Calculations on a vacuum-separated ZrO2 (100) slab containing 6 cation planes and constructed from the non-centrosymmetric orthorhombic structure (space group Pca2_1) (polar axis c, 1×2 cell, bare, doped with 2 Sc for Zr and 1 O vacancy per 51 Å² cell, dopants in the outermost cation layer) with PBEsol on r2SCAN+rVV10 geometries (remark: not checked against measurements; the doped film is only metastable) yield a Sc solution energy with bixbyite Sc2O3 as source and monoclinic ZrO2 as sink of -0.040 eV per Sc and a doping-induced change in the vacuum level difference (dopant-side surface minus opposite surface) of -0.28 eV.